Simulation summary

When monoclinic P21/c ZrO2 co-doped with Y (6.25%) and Ta (6.25%) on the cation sublattice (-2% biaxial strain relative to the polar phase's (001) plane, lowest-energy orientation for this phase, one Zr28Y2Ta2O64 SQS cell) is calculated with r²SCAN (remark: not checked against measurements), the mean static dielectric constant at fixed strain is 19.4, the clamped static out-of-plane κ for the long axis along the film normal and the 2-fold axis in the film plane is 16.3, the direction-averaged optical permittivity is 4.87, the lowest principal low-frequency permittivity at constant strain, electronic plus ionic is 16.1, the middle eigenvalue of the static dielectric tensor at fixed strain is 20.8 and the highest principal static k value at fixed strain is 21.5.
We ran LDA on La,Si-codoped m-ZrO2 (P21/c), 6.25% La and 3.12% Si per cation site, compensating V_O on 1.56% of O sites (cell and ions relaxed to zero stress, single Zr29La2SiO63 SQS cell) and found that its mean static dielectric constant at fixed strain is 20.3, its lowest principal low-frequency permittivity at constant strain, electronic plus ionic is 17.1, its middle eigenvalue of the static dielectric tensor at fixed strain is 20.6 and its highest principal static k value at fixed strain is 23.2.
When cation–anion co-doped tetragonal HfO2 (P42/nmc) with Al on 3.12% of cation sites and F on 1.56% of anion sites (cell and ions relaxed to zero stress, single Hf31AlO63F SQS cell) is calculated with GGA-PBEsol (remark: the same calculation in r2SCAN+rVV10 missed its lab check; the tetragonal cell is distorted, and is tetragonal only on average; functionals disagree widely; the atoms moved further after the cell was relaxed, which leaves some stress), the mean static dielectric constant at fixed strain is 28.6, the lowest principal low-frequency permittivity at constant strain, electronic plus ionic is 18.7, the middle eigenvalue of the static dielectric tensor at fixed strain is 33.4 and the highest principal static k value at fixed strain is 33.7.
We ran LDA on tetragonal (P42/nmc) HfO2 co-doped with 6.25 at.% Gd and 6.25 at.% Ta (cation basis) (cell and ions relaxed to zero stress, single Hf28Gd2Ta2O64 SQS cell) (remark: the same calculation in r2SCAN+rVV10 missed its lab check; the tetragonal cell is distorted, and is tetragonal only on average; functionals disagree widely) and found that its mean static dielectric constant at fixed strain is 28.8, its lowest principal low-frequency permittivity at constant strain, electronic plus ionic is 24.9, its middle eigenvalue of the static dielectric tensor at fixed strain is 28.5 and its highest principal static k value at fixed strain is 32.9.